yttrium hafnate pyrochlore by DFT-r2SCAN → mass that the first step takes up as Si 8.7 %